Calculated properties

r2SCAN predicts that B diffusion along the Σ11 (332)[1-10] symmetric tilt grain boundary in bcc Mo (remark: this method missed its lab check) has an energy of the substitutional B above the most stable state of B there of 0.90 eV and an energy of the interstitial B above the most stable state of B there of 0.00 eV. PBEsol gives B diffusion along the (21-31) twin boundary in hcp Ru (remark: the same calculation in r2SCAN missed its lab check) an energy of the substitutional B above the most stable state of B there of 1.34 eV and an energy of the interstitial B above the most stable state of B there of 0.00 eV.